* cubic Ge (Fd-3m, no. 227), Ge-site Cu impurity at the 90-degree Shockley partial dislocation, Burgers vector 1/6⟨112⟩, line along ⟨110⟩, glide plane (111), core structure: glide set, with the single-period reconstruction, one defect per 16.1 Å of line: HSE06 on r2SCAN geometries (remark: the same calculation in r2SCAN missed its lab check in Si; the clean core has a lower form, which was corrected for; an electronic state is unsure) defect–dislocation binding energy at EF = EV + 0.04 eV, positive for attraction 1.30 eV, defect–dislocation binding energy at EF = EV + 0.61 eV, positive for attraction 1.04 eV
* amorphous InZnO_x (In/Zn = 2/1), In atom (bonded to 6 O; 3.67 Å from the defect) at an O vacancy with one H 3.3 Å away (charge -1; as H on metal; the missing O was bonded to 3 In and 1 Zn; the metals nearest to the vacant site are In at 1.8 Å, In at 1.9 Å, In at 2.0 Å, In at 3.4 Å and In at 3.5 Å): r2SCAN meta-GGA (remark: such values missed their lab check, which had only other elements; a learned potential made the glass; metals trap two of the electrons, and in HSE06 such forms are almost never as stable as charge +1) indium-115 quadrupolar coupling C_Q -307 MHz, EFG tensor asymmetry 0.57
* reaction Ir(EtCp)(cod)* + H* → Ir(cod)* + EtCpH* on Ir(211) precovered with 5.5 H per nm², 1.82 nm² cell, EtCpH: 1-ethylcyclopentadiene, cod: 1,5-cyclooctadiene: optB88-vdW//rev-vdW-DF2 (remark: the same calculation in rev-vdW-DF2 missed its lab check on clean surfaces' barriers; an adsorbate's ring lies on the surface, and has nearly left its metal; the barrier may be far too high, as the path may not begin at the reactant's lowest pose; the barrier may be too low, as DFT didn't follow the whole path; only an estimate, as no saddle converged) reaction barrier referenced to the separately adsorbed reactants 2.30 eV
* Hf(HCl)(NH2)CpCl adsorbed on Hf/N-terminated HfN(100): rev-vdW-DF2 (remark: some starts fell apart, so it may be short-lived) shortest Hf-N distance (adsorbate Hf, surface N) 2.09 Å, shortest Hf(adsorbate)–Hf(surface) bond length 3.02 Å, shortest C-Hf distance (adsorbate C, surface Hf) 2.39 Å, shortest Cl-Hf distance (adsorbate Cl, surface Hf) 2.72 Å, shortest N-Hf distance (adsorbate N, surface Hf) 2.28 Å, longest hafnium-carbon bond length in the adsorbate 2.30 Å
* bixbyite In2O3 (Ia-3), C on O's site next to Mo on In's site, charge +3, on the In site with 6 O at 2.18 Å: r2SCAN meta-GGA average Bader charge of 2 O atoms 3.3 Å from the defect center -1.26 e, average Bader charge of 2 O atoms 3.4 Å from the defect center -1.26 e, O Bader charge (one atom, 3.5 Å from the defect center) -1.26 e, In Bader charge (one atom, 3.5 Å from the defect center) 1.92 e, In Bader charge (one atom, 4.1 Å from the defect center) 1.92 e, O Bader charge (one atom, 4.6 Å from the defect center) -1.27 e
* Ta at the Σ9 (114)[1-10] symmetric tilt grain boundary in fcc Rh, substituting on the most open Rh site, one solute atom per 1.23 nm²: r2SCAN meta-GGA (remark: this method missed its lab check) E_seg relative to a substitutional site in bulk Rh (negative if bound) -0.41 eV
* individual niobium atom on otherwise adsorbate-free NiSi(010) (Pnma indexing, smallest lattice constant b): RPBE (remark: the same calculation in r2SCAN+rVV10 missed its lab check on barriers; the thin slab distorts; the surface is metastable, as it has a lower form) lowest-barrier direction's hop activation energy 1.949 eV
* α-cristobalite SiO2(101) with 4.9 single silanols per nm², etch step (*O)3Si(SH) + H2O(g) → (*O)2Si(OH)(SH) + *OH (H2O breaking the Si-O back bond), 1.63 nm² cell: transition-state theory on HSE06-D3(BJ)//r2SCAN+rVV10 (remark: r2SCAN+rVV10 missed its lab check on barriers) log₁₀[k(25 °C)/s⁻¹] for reaction from the adsorbed complex -20.9, log₁₀[k(250 °C)/s⁻¹] for reaction from the adsorbed complex -6.7, log₁₀[k(600 °C)/s⁻¹] for reaction from the adsorbed complex 0.8
* HfF4(100) with one added HfF4 unit, reaction Hf* + 4 F* + 3 Si(CH3)3(OCH3)(g) → HfF(OCH3)3(g) + 3 SiF(CH3)3(g) at the added Hf atom (originally bonded to 6 F), cell area 1.52 nm²: RPBE//r2SCAN+rVV10 (remark: r2SCAN+rVV10 missed its lab check on which materials etch) overall reaction energy per removed atom -0.49 eV
* γ-InSe (R3m) with As on 2% of the Se sites (3.4×10²⁰ cm⁻³), bulk layered crystal, periodic array of neutral dopants, site beside 3 In (in its layer's lower half, along z), at the undoped r2SCAN+rVV10 lattice, site symmetry 3m, no spin-orbit coupling: TASK on r2SCAN+rVV10 geometries (remark: the same calculation in HSE06 missed its lab check; another form is close in energy, and other methods may prefer it) Burstein–Moss shift of the undoped host at the same hole concentration in the rigid-band approximation 0.466 eV, rigid-band optical mass of the undoped host at the same hole density 0.526 mₑ, bare plasma energy for the same number of holes in the rigid bands of the undoped host 0.944 eV
* Zn2SnO4 (P4122), Sc on Zn's site, on the 4a site with 6 O neighbours at a mean 2.13 Å: DD-RSH-CAM nearest-neighbour distance dNN of Sc (neighbour: O), charge +1 2.04 Å, displacement of Sc from the lattice site in charge state +1 0.00 Å
* Ar at the Σ13 (510)[001] symmetric tilt grain boundary in bcc Mo, one impurity atom per 0.76 nm²: DFT (PBEsol) (remark: the same calculation in r2SCAN missed its lab check) energy change on moving the solute from a substitutional site in bulk Mo to the most stable segregation site -2.06 eV